Simulation summary

Within DD-RSH-CAM, beta-O$_{7}$V$_{2}$Zn$_{2}$ (+5.4% shear strain between [010] and [100]) is found to have a calculated E$_{g}$ of 5.40 eV.